Calculations on one Xe atom in amorphous sp²-bonded BN (at one cell's bottleneck, in a ring of 8 B and 8 N atoms, centred 2.3 Å from the nearest atom of the undisturbed glass, closest contact Xe to B 2.69 Å, at the transition state) with r²SCAN+rVV10 (remark: the glass is a bond-switching model) yield a net charge on the Xe atom by Bader partitioning of 0.04 e, a largest single-atom displacement of the glass network of 0.48 angstrom and a glass strain energy of 1.44 eV.
Calculations on the reaction [C5H9O2]* + Mo(CO)6 → [C5H9O2]Mo(CO)5* + CO at a full inhibitor layer of pivalic acid (bound by tBuCOOH + NH2* → C5H9O2* + NH3; 3.4 per nm²), less one molecule per cell, on non-crystalline Si<sub>3</sub>N<sub>4</sub> with 4.3 surface NH<sub>2</sub> and 4.3 surface NH per square nanometer (1.16 nm² slab cell, gas phase at 10 Pa) with transition-state theory on rev-vdW-DF2//r²SCAN+rVV10 (remark: not checked against measurements; its edge-sharing tetrahedra may be unusually reactive; one patch of a glass that a learned potential made; the slab has a lower form; with estimated vibrations) yield a log10(r<sub>net</sub> / s⁻¹) per site at 150 °C, competing reactions neglected of -12.2, a log10(r<sub>net</sub> / s⁻¹) per site at 250 °C, competing reactions neglected of -9.9 and a log10(r<sub>net</sub> / s⁻¹) per site at 350 °C, competing reactions neglected of -8.2.
With r2SCAN meta-GGA, we obtain for an O atom (bonded to 2 In and 1 Ga; 2.78 Å from the defect) at interstitial H (charge -1; as H on metal; nearest metals Ga at 1.6 Å, In at 2.1 Å, In at 2.7 Å, Zn at 3.3 Å and In at 3.4 Å) in amorphous InGaZnO4 (remark: not checked against measurements; a learned potential made the glass; usually not the lowest form at this charge; without the cell's charged background, about 0.2 eV higher per unit of positive charge; with the core hole its sign may differ) an initial-state O 1s core-level shift (CLS) from the mean O binding energy in the defect-free film of -0.14 eV and an O 1s binding energy shift in the initial-state approximation, relative to the same atom without the defect of 0.02 eV.
Calculations on an O atom (neighbours In at 2.05 Å (which has 5 O), In at 2.09 Å (5 O), In at 2.18 Å (6 O); 2.54 Å from the defect) at an O vacancy (charge 0; the missing O was bonded to 4 In; nearest metals In at 1.9 Å, In at 2.1 Å, In at 2.2 Å, In at 2.4 Å and Zn at 3.5 Å) in amorphous In-Zn oxide (In:Zn = 1:1) with r²SCAN with a full core hole (remark: such values missed their lab check; a learned potential made the glass; it may ionize in a larger cell) yield an O K-edge XANES onset shift (same atom, with defect minus without) of -0.38 eV and a shift of the intensity-weighted mean energy of the O K-edge absorption vs. the same atom with the defect absent of -0.27 eV.
Calculations on the aqueous conversion of [NbO(C3H2O4)(OH)2(H2O)]⁻ (distorted octahedral, singlet, ligand bound by 2 carboxyl O) to [NbO(C3H2O4)(OH)2]⁻ (square pyramidal, singlet, ligand bound by 2 carboxyl O) (balanced by liquid water; ligand, in any protonation state: malonate) with ωB97M-V/SMD//B3LYP-D4 with no outer waters (remark: not checked against measurements) yield a change in standard Gibbs free energy at 25 °C of 7.1 kJ/mol.
With HSE06 hybrid DFT, we obtain for a missing Hf atom (V<sub>Hf</sub>) in HZO (HfZrO<sub>4</sub>) in Pc (polar orthorhombic phase, Hf and Zr in alternate (001) planes, charge -1, spin 1/2, about C1 symmetry, nucleus: Zr with 7 O at 2.02 to 2.42 Å, 2.42 Å from the atom with the most spin) (remark: the state is in doubt) a ⁹¹Zr nuclear quadrupole coupling constant (NQCC) of -53.9 MHz, an asymmetry parameter η of 0.32, a net spin within the atom's Voronoi cell of 0.001 electrons, a l = 1 component of the spin population in the atom's PAW sphere of 0.001 electrons and a d contribution to the site's PAW-sphere spin magnetisation of -0.001 electrons.
With ωB97M(2)//PBE0-D3(BJ), we obtain for the gas-phase reaction Bi(NHMe)3 → BiH(NHMe)2 + HN=CH2 (remark: not checked against measurements) a heat of reaction at 298 K (ΔH, negative if exothermic) of 108.2 kJ/mol.
Calculations on the ligand transfer O* + NbCl5 → O-NbCl4* + Cl*, which hands Cl to a top Hf atom (originally bonded to 6 O) on clean (-111)-oriented slab of monoclinic HfO<sub>2</sub> (1.31 nm^2 surface supercell) with ωB97M-V//r²SCAN+rVV10 (remark: not checked against measurements; a higher saddle may lie on the way) yield a forward activation barrier starting from the adsorbed reactant of 0.40 eV, a ΔE<sub>TS</sub> (relative to the separated reactants) of -3.27 eV and an E<sub>a</sub>,rev of 0.70 eV.
Calculations on stepped Mo(321) with one Mo atom at a depth of 0.7 Å replaced by Ag with RPBE on rescaled rev-vdW-DF2 geometries (remark: the same calculation in rev-vdW-DF2 missed its lab check on pure metals) yield a substitution energy E<sub>sub</sub> (Ag on the Mo site, elemental solid reference states) of 0.42 eV and a solute segregation energy (zero at the corresponding site 4.0 Å deep, negative where this site is more stable) of -1.50 eV.
Calculations on the NO–NiSi(010) adsorption system (nickel/silicon surface termination, Miller indices in the b < a < c setting) with detailed balance with unit sticking on r²SCAN+rVV10//rev-vdW-DF2 (remark: the same calculation in rev-vdW-DF2 missed its lab check on binding energies) yield a log10 k<sub>des</sub> (s⁻¹) at 200 °C of -11.7, a log10 k<sub>des</sub> (s⁻¹) at 300 °C of -6.7 and a log10 k<sub>des</sub> (s⁻¹) at 400 °C of -3.2.
Calculations on gaseous BaS⁺ (doublet, cation of: barium monosulfide) with ωB97X-D3(BJ) yield a R_Ba–S of 2.655 angstrom.
Calculations on cleavage along the (211) plane of zirconium monocarbide (ZrC) in Fm-3m (a cut that shares one atomic plane's atoms between the two sides, with C outermost on one side and Zr on the other) with RPBE on rescaled r²SCAN geometries (remark: not checked against measurements; this cut was chosen for its relaxed work, and a flat one may break fewer bonds) yield an ideal work of separation W<sub>sep</sub> to create two unrelaxed surfaces of 8.08 J m⁻² and a maximum traction under rigid separation (estimated at the r2SCAN peak-traction opening) of 47.5 GPa.
Calculations on an unsupported (100) nanosheet comprising 6 cationic layers of orthorhombic Pca21-Hf<sub>0.5</sub>Zr<sub>0.5</sub>O<sub>2</sub> (polar axis c, Hf and Zr in alternate planes, 1×2 cell, bare, doped with 1 Sr for Hf and 1 O vacancy per 51 Å² cell, dopants in the outermost cation layer at the face with the lower vacuum level before doping) with r²SCAN on r²SCAN+rVV10 geometries (remark: not checked against measurements) yield an energy to dissolve NaCl-structure SrO in the host and precipitate monoclinic HfO<sub>2</sub> of -0.659 eV per Sr and a change in vacuum level difference upon doping (initially higher-E<sub>vac</sub> face minus initially lower-E<sub>vac</sub> face) of 1.18 eV.
Calculations on interstitial Fe (Fe<sub>i</sub>) in alpha-aluminium oxide (charge -1, spin 1/2, about C1 symmetry, nucleus: Al with 4 O at 1.78 to 2.20 Å and 1 Fe at 2.14 Å, 2.14 Å from the atom with the most spin) with DD-PBE0 on HSE06 geometries (remark: this charge is never the stable one) yield a ²⁷Al quadrupolar coupling constant of -20.1 MHz and a net spin within the atom's Voronoi cell of -0.097 electrons.
With DFT (PBEsol), we obtain for wurtzite Ga0.75Sc0.25N with compensating vacancies on 4.17% of the cation sites and compensating vacancies on 4.17% of the N sites (stress-free, one quasi-random Ga34Sc12N46 cell, single domain) (remark: not checked against measurements) a piezoelectric tensor component e<sub>33</sub> of 0.81 C/m2, a piezoelectric tensor component e<sub>31</sub> of -0.86 C/m2, a piezoelectric tensor component e<sub>15</sub> of -0.48 C/m2 and an effective piezoelectric stress coefficient e<sub>31</sub>,f of a clamped film of -1.15 C/m2.
Calculations on a 5-atom W cluster on Pt(111) (unreacted with the surface) with DFT (PBEsol) (remark: the same calculation in r2SCAN+rVV10 missed its lab check; rests on an intact structure that is metastable against reacting with the surface) yield an energy of the heaped or upright form less the flat-lying form of 0.33 eV.